Compound, Case, Functional, Remark, "Carbon 1s core-electron binding-energy shift relative to C bonded to 3 H and N in gaseous Hf(NMe2)4, averaged over 8 such atoms [eV]"
"hydroxylated α-cristobalite SiO₂(101) (single silanols, 4.9 OH/nm²)", "C atom (in C6H18HfMgN3O; bonded to 3 H and N; one of 6 alike) of the adsorbed product of the step Mg-O-H* + Hf(NMe2)4 → Mg-O-Hf(NMe2)3* + HNMe2 (earlier: MgCp2 binds at O-H and loses Cp as CpH, then H2O replaces the grafted group's Cp with OH, releasing CpH), surface concentration Γ = 0.61 nm⁻²", PBEsol ΔSCF on r²SCAN+rVV10 geometries, not checked against measurements; the product may have lower forms, 0.49